Computed values

At the r2SCAN-D4//ωB97X-D3(BJ) level, the gas-phase dissociative electron attachment e⁻ + ZnMe(CH2Ph) → Zn(CH2Ph)⁻ + CH3 (remark: not checked against measurements) shows a thermochemical reaction threshold ΔE(0 K) of 1.52 eV.